formula; symmetry; system; theory; remark; result
CaTm2O4; Pnma; -; HSE06; without LO-TO splitting; highest zone-center phonon 669 cm⁻¹
stibioclaudetite (SbAsO3); -; -; HSE06+D3; -; "computed least direct gap 4.56 eV; computed band gap with spin-orbit coupling 4.43 eV; density 5.24 g/cm³; energy above competing phases -13 meV/atom"
CaGaO(BO3); Ccc2; -; DD-RSH-CAM with spin-orbit coupling; -; computed band gap 8.3 eV
Na5Ca2; R-3m; -; r²SCAN; -; "resistivity times mean free path 19.4 10⁻¹⁶ Ω m²; resistivity times mean free path, along the best axis 18.1 10⁻¹⁶ Ω m²; resistivity times mean free path, along the worst axis 20.0 10⁻¹⁶ Ω m²; spin polarisation of the current, negative for the minority spin -10 %"
BaYCuTe3; Cmcm; -; strained cells' levels (r2SCAN, without spin-orbit coupling); -; electrons' deformation potential 1.7 eV
Hg3SeS2; C2; -; HSE06; -; formation energy -0.3 eV per atom
NbW2Mo8; C2/m; (001)-oriented surface; r²SCAN; -; surface energy 3.2 J/m²
Zn3MnSe4; P-43m; -; r2SCAN+rVV10, with HSE06's ε∞; -; static dielectric constant 9
Ge8Se7S; P-1; -; r2SCAN+rVV10; -; volume 23 Å³ per atom
TiSn2O4; P4_2/mbc; (110)-oriented surface; r2SCAN+rVV10; -; surface energy 0.4 J/m²
half-Heusler MgCuSn; -; -; r²SCAN; -; "contrast of the reflectance between polarisations at 633 nm 0 points; mean ε2 of the transitions between bands from 800 to 2500 nm 12.1; mean absorption of a small sphere in water from 700 to 1350 nm 4.1 μm² per μm³; mean absorption of a small sphere in water from 400 to 700 nm 18.2 μm² per μm³"
La2SnO5; Pnma; -; r²SCAN; -; formation energy -3.0 eV per atom
Tb4GeSi3; Pmm2; -; Meep, on r2SCAN; -; "wire-grid extinction ratio at 365 nm 33.1 dB; wire-grid transmittance at 365 nm 64 %"
Bi3VO7; P-1; -; r2SCAN+rVV10; -; bulk modulus 65 GPa
KPb4S5; C2/m; (101) surface; r2SCAN+rVV10; -; surface energy 0.3 J/m²
Cs2WSe4; Pnma; -; r2SCAN+rVV10; -; magnetic moment 0.0 μB per atom